DFT results

rhombohedral Rh3Te8 in No. 148
functional: r²SCAN+rVV10
bulk modulus: 72 GPa